formula & space group & case & theory & remark & result \\
\hline
electron-induced ion-pair dissociation of gaseous CF$_2$ClCF$_2$Cl into CF$_2$Cl⁺ and CF$_2$Cl⁻ & - & parent molecule: 1,2-dichlorotetrafluoroethane & B2GP-PLYP-D3(BJ)//ωB97X-D3(BJ) & not checked against measurements & minimum energy thermochemically required for the reaction at 0 K 10.22 eV \\
adsorbed hafnium atom on the Al-terminated (001) facet of Al$_3$Hf in the D0_22 phase & - & outermost atoms shifted to the lowest-energy configuration found without enlarging the as-cut cell & r2SCAN + transition-state theory with r2SCAN vibrations & this method missed its lab check on pure metals' adatoms; its lowest form is Hf on Al's site plus Al adatom; uses lower magnetic states in which it wasn't relaxed & base-10 logarithm of the defect diffusion coefficient (cm²/s) at 300 °C -24.7; log10 surface mass diffusivity δD [cm³/s], stoichiometric crystal, 100 °C -53.6; log10 surface mass diffusivity δD [cm³/s], stoichiometric crystal, 300 °C -38.5; log10 surface mass diffusivity δD [cm³/s], stoichiometric crystal, 400 °C -34.4 \\
the gas-phase reaction AlH3(NEtMe2) → AlH(NEtMe2) + H2 & - & - & r2SCAN-D4//PBE0-D3(BJ) & not checked against measurements & one-step activation enthalpy at 298 K 248.6 kJ mol⁻¹ \\
amorphous HfO2 with 6.7 OH per nm² & - & reaction AsH3 → AsH2* + H* (with the H going to the surface's O), 1.19 nm² cell, gas at 10 Pa & transition-state theory on r2SCAN+rVV10 & this method missed its lab check on sticking probabilities; a by-product's leaving isn't counted; one patch of a glass that a learned potential made; other bonds change too; the product can fall back, so it assumes a further step that takes 1 s & common logarithm of the net per-site reaction rate in s⁻¹ at 150 °C, competition from other reactions ignored -14.2; common logarithm of the net per-site reaction rate in s⁻¹ at 250 °C, competition from other reactions ignored -13.8; common logarithm of the net per-site reaction rate in s⁻¹ at 350 °C, competition from other reactions ignored -13.4; common logarithm of the net per-site reaction rate in s⁻¹ at 450 °C, competition from other reactions ignored -13.2 \\
unimolecular decomposition of isolated Ag(NH$_3$)⁺ to NH$_3$ and Ag⁺ & - & - & ωB97M-V//ωB97X-D3(BJ) & not checked against measurements & 0 K dissociation energy 1.84 eV \\
InGaZnO$_4$ (amorphous, low density, 4.75 g/cm³) & - & O atom (neighbours Ga at 1.83 Å (which has 4 O), Ga at 1.93 Å (5 O), Ga at 1.99 Å (5 O); 2.71 Å from the defect) at an O vacancy (charge +2; the missing O was bonded to 1 In and 2 Ga; nearest metals In at 2.0 Å, Ga at 2.7 Å, Ga at 3.0 Å, Ga at 3.2 Å and Ga at 3.7 Å) & HSE06 on r2SCAN geometries & such values missed their lab check; a learned potential made the glass; includes a lasting rearrangement of the glass & ¹⁷O NMR quadrupolar coupling parameter C_Q 3.91 MHz; electric-field-gradient (EFG) asymmetry η 0.67 \\
niobium metal & Im$\bar{3}$m, #229 & point defect Zn$_\text{Nb}$ & r2SCAN + defect scattering theory & - & dilute-limit defect resistivity per at.% 4.30 μΩ cm per at.% \\
gas-phase dissociative ionization e⁻ + PCl2(NHMe) → PCl2⁺ + NHMe + 2 e⁻ & - & - & B2GP-PLYP-D3(BJ)//ωB97X-D3(BJ) & not checked against measurements & minimum energy thermochemically required for the reaction at 0 K 11.88 eV \\
transition state of the gas-phase protolysis Rh(acac)(cod) + HCl → Rh(cod)Cl + Hacac & - & singlet path; Hacac: acetylacetone (enol), acac: acetylacetonate, cod: 1,5-cyclooctadiene & ωB97X-D3(BJ) & - & r_H–O (forming bond) 1.18 Å; MBO of the forming H–O bond 0.42 \\
CH$_3$CHO* dissociation to CH$_3$CO* + H* at the (111) surface of iridium & - & - & rev-vdW-DF2 & not checked against measurements & Δ$_r$E for separately adsorbed species -0.84 eV \\
In-Ga-Zn oxide (amorphous, 1:2:1 metal atomic ratio) & - & O atom (of a hydroxyl; neighbours Ga at 2.05 Å (which has 4 O), Zn at 2.07 Å (4 O), In at 2.28 Å (5 O); H at 0.970 Å; 0.97 Å from the defect) at interstitial H (charge -1; as a hydroxyl; nearest metals Ga at 2.3 Å, Zn at 2.3 Å, In at 2.6 Å, Ga at 2.8 Å and Ga at 3.0 Å) & DFT (r2SCAN) & such values missed their lab check; a learned potential made the glass; it may ionize in a larger cell; metals trap two of the electrons, and in HSE06 such forms are almost never as stable as charge +1 & ¹⁷O NMR quadrupolar coupling parameter C_Q -5.92 MHz; electric-field-gradient (EFG) asymmetry η 0.28 \\
Si(001) with an overlayer of HfSiO$_4$ & - & Si atom (bonded to 4 O at 1.60 to 1.63 Å; 7.6 Å into the amorphous HfSiO4 from the interface) in a stack & hybrid DFT (HSE06) & one small model of the interface & ground-state IAO charge of Si 1.79 e \\
Si nitride Si-N bond cleavage by F⁻ (SiH(OH)$_2$-NHSiH$_3$ cluster, water as solvent) & - & microsolvated by 3 extra waters, 1 mol/L etchant, associative route & LC-ωPBE-D3(BJ)/SMD//B3LYP-D4 & this method missed its lab check; in ωB97M-V/SMD it lies below a neighboring minimum, so is no barrier from that side & ΔG‡ for Si-N cleavage with H transfer via TS3 measured from the separated reactants at 25 °C 56.7 kJ mol⁻¹ \\
HfF$_3$-OSi(OH)$_3$ + HF$_2$⁻ reaction in water (Hf–O bond breaking, Hf silicate cluster model) & - & explicit solvation by 3 further H2O, 1 mol dm⁻³ etchant, mechanism in which the metal first coordinates the new ligand & PBE0-D3(BJ)/SMD//B3LYP-D4 & this method missed its lab check; includes the metal's uptake of water; the metal may hold too few waters; forms with a further bridge, which can be much lower, were left out & relative Gibbs energy of the pre-reactive complex (25 °C, separated reactants as zero) -88.3 kJ mol⁻¹; relative Gibbs energy of TS1 (Hf-F formation, 25 °C, separated reactants taken as zero) -45.4 kJ mol⁻¹; Gibbs free energy of the first intermediate (bond intact, new non-water ligand on the metal) relative to the separated reactants at 25 °C -105.2 kJ mol⁻¹; Gibbs free energy change from the isolated reactants to the second transition state (hydrogen transfer) at 25 °C -96.6 kJ mol⁻¹; ΔG of the second intermediate vs. separated reactants (bond intact, new ligand other than H2O on the metal, 25 °C) -94.3 kJ mol⁻¹; Gibbs free energy of TS3 (Hf-O bond cleavage) relative to the separated reactants at 25 °C -56.1 kJ mol⁻¹ \\
e + MnO(OH)$_2$ → O + Mn(OH)$_2$+ + 2e (dissociative ionization, gas phase) & - & - & r2SCAN-D4//ωB97X-D3(BJ) & not checked against measurements & minimum energy thermochemically required for the reaction at 0 K 12.77 eV \\
oxidative attack of H$_2$O$_2$ on the Si–Si bond of SiH$_2$(OH)–Si(SiH$_3$)$_3$ (a cluster representing silicon) in water & - & microsolvated by 3 additional H2O, c(etchant) = 1 mol/L, oxidation in multiple steps & ωB97M-V/C-PCM//B3LYP-D4 & this method missed its lab check; the change with temperature is unreliable & common logarithm of the transition-state theory (TST) rate per bond per second in 1 molar etchant at 80 °C -1.5 \\
rhombohedral lanthanum aluminum oxide & - & (Vac$_\text{Al}$ + Vac$_\text{O}$) complex, lowest-energy structure taken separately for each charge & DFT (r2SCAN) & rough, as the host's stress is far from linear; the supercell may bias an open shell's anisotropy; not checked against measurements & lowest eigenvalue of the elastic dipole tensor in charge state -2, with the Fermi level at the VBM (positive for lattice expansion) 1.1 eV; elastic dipole tensor, middle principal component, q = -2, E$_F$ at VBM, positive if the defect expands the lattice 7.9 eV; largest principal value of the elastic dipole tensor in charge state -2 with the Fermi level at the VBM (positive for lattice expansion) 8.2 eV \\
bare NiAl(110) & - & surface Al atom (bonded to 6 Ni and 3 Al, and to F of the adsorbate; 0.2 Å above the adsorbate-free surface's top heavy atom; one of 4 alike) beside intact adsorbed MoF6, coverage 1.08 per nm² & PBEsol ΔSCF on r2SCAN+rVV10 geometries & its lab check passed, but had no case like this; partly dissociated, with a bond stretched by over 18%; its calibration, in a metal, may not carry over & BE(Al 2p3/2) relative to the Fermi edge with single-line experimental calibration 72.87 eV \\
hydrogenated amorphous SiCN with 39 atomic percent hydrogen (simulated as Si$_{36}$N$_{22}$C$_{28}$H$_{54}$) & - & reaction Si-N + HBr → Si-Br + H-N of one molecule with one Si-N bond, single representative site, d(Si–N) = 1.77 Å, attacked Si coordination: 1 N + 3 C, leaving N coordination: 3 Si, ∠Si–N–Si = 113° and 119° to the breaking bond & r2SCAN+rVV10 & the glass is a bond-switching model; the highest of 2 saddles & calculated zone-center band gap of the transition-state supercell 2.86 eV \\
CH$_3$C(CH)CH$_2$ on the (110) surface of tungsten & - & - & rev-vdW-DF2 & - & q$_{ads}$ (Bader) -1.11 e; ΔΦ upon adsorption (1 adsorbate per 1.14 nm²) -0.56 eV; largest harmonic frequency of the adsorbed species 3015 cm⁻¹ \\
isolated Sb adatom at a close-packed step edge of Mo(110) & - & - & r2SCAN+rVV10 & not checked against measurements; the slab's magnetism may be an artefact & adatom binding energy at the foot of the step, relative to the free atom (negative if bound) -5.422 eV \\
MgCd & Pmma, #51 & r2SCAN-optimized geometry with lattice parameters b < a < c & LAK + Boltzmann transport with a constant relaxation time & the same calculation in r2SCAN missed its lab check on Hall coefficients for a constant mean free path & normal Hall coefficient at 295 K (low field along a, negative for n-type conduction) 0.130 ×10⁻¹⁰ m³/C; ordinary low-field Hall coefficient R$_H$ for B ∥ b at 295 K (negative for electrons) 1.26 ×10⁻¹⁰ m³/C; low-field ordinary Hall coefficient R$_H$ at 295 K for B ∥ c 2.28 ×10⁻¹⁰ m³/C; ordinary ⟨R$_H$⟩ (295 K, B → 0, orientation average) 1.22 ×10⁻¹⁰ m³/C \\
MoPt & Pmma & r2SCAN structure, axes b < a < c & LAK & - & average Fermi velocity 6.05 ×10⁵ m/s \\
the aqueous equilibrium [Cu(H2O)6]²⁺ + HS⁻ ⇌ [Cu(HS)(H2O)4]⁺ + 2 H2O & - & ligand, in any protonation state: sulfide & PBE0-D3(BJ)/SMD//B3LYP-D4 with no outer waters & the same calculation in ωB97M-V/SMD missed its lab check; the method's mean absolute error on like measurements is 8.8 log units & log K for binding at 25 °C 18.0 \\
rutile-structured TiO$_2$ with 2 erbium substituted for titanium and 1 missing oxygen atom per 16 formula units & - & lowest-energy ordering found, stress-free lattice, symmetry P1, ideal rutile axes chosen so that a ≤ b, single domain, mechanically clamped response at 0 K & DFT (PBEsol) & the same calculation in r2SCAN+rVV10 missed its lab check; the rutile cell can't hold a distortion that may lower it; the cell is polar, so this may be a frozen ferroelectric's response; undoped rutile TiO2 comes out much too soft & smallest eigenvalue of the static dielectric tensor 34.7; intermediate principal component of the diagonalized static dielectric tensor 84.3; largest eigenvalue of the static dielectric tensor 153 \\
titanium mononitride & Fm$\bar{3}$m, #225 & Mo substituting for Ti at the unstable stacking fault for 1/2[1$\bar{1}$0] slip on (110) & DFT (r2SCAN) & - & Bader charge on Mo at the site closest to the fault plane 1.26 e; nearest-neighbour distance of Mo at the site closest to the fault plane 2.039 Å; Bader charge of Mo far from the fault 1.46 e; nearest-neighbor distance of Mo far from the fault 2.169 Å; relaxation volume far from the fault 1.0 Å^3 \\
tetragonal (P42/nmc) Hf0.5Zr0.5O2 with Sr on 6.25% of the cation sites and compensating vacancies on 3.12% of the O sites & - & clamped to the polar phase's (111) plane at 0% biaxial strain, in its own lowest orientation, one quasi-random Hf15Zr15Sr2O62 cell & r2SCAN+rVV10 & not checked against measurements; the tetragonal cell is distorted, and is tetragonal only on average & shortest pseudocubic lattice parameter 5.126 Å; intermediate pseudo-cubic cell parameter 5.140 Å; pseudocubic long-axis length 5.153 Å \\
the reaction CH2C(C)CH* → CH2CC* + CH* on Al-terminated RuAl(100) & - & - & rev-vdW-DF2 & this method missed its lab check & activation barrier relative to the adsorbed reactant 1.28 eV \\
a-SiC:H (42 at.% H, Si$_{40}$C$_{44}$H$_{60}$) & - & reaction Si-CH3 + H2 → Si-H + CH4 of one molecule with one Si-CH3 bond, single typical site, bond length 1.86 Å, first shell of target Si: 4 C, of leaving C: 3 H and 1 Si, angles to the bond at C: 107°, 113°, 114° & r2SCAN on r2SCAN+rVV10 geometries & not checked against measurements; the glass is a bond-switching model & energy of the molecular precursor state relative to the gas-phase molecule plus the empty glass 0.06 eV \\
aqueous [TaF$_5$(OH)]⁻ ion & - & singlet with an octahedral ligand arrangement & ωB97M-V/SMD//B3LYP-D4 with no outer waters & - & partial charge on Ta from IAO population analysis 2.17 e; mean IAO ligand charge ⟨q(F)⟩ -0.57 e; sum of IAO atomic charges over the OH ligand -0.33 e; IAO charge on the most positive H 0.435 e \\
[Fe(C$_2$H$_5$NO$_2$)(OH)(H$_2$O)$_4$]²⁺ in aqueous solution & - & octahedral, sextet, ligand bound by 1 carboxyl O, protonated at amine N; ligand, in any protonation state: glycinate & B3LYP-D4/C-PCM with no outer waters & - & maximum harmonic vibrational wavenumber 3820 cm⁻¹ \\
H-containing amorphous SiBCN (8 at.% H, simulated as Si$_{28}$B$_{24}$N$_{54}$C$_8$H$_{10}$) & - & reaction B-N + NH3 → B-NH2 + H-N of one molecule with one B-N bond, one scissile bond of 1.51 Å chosen for a low-energy product, 3 N around the attacked B, 1 B and 2 Si around the leaving N at 96° and 105° to the scissile bond & r2SCAN+rVV10 & not checked against measurements; the glass is a bond-switching model; this glass's gap and easiest reactions may be those of defects & energy of the molecular precursor state relative to the gas-phase molecule plus the empty glass -0.66 eV \\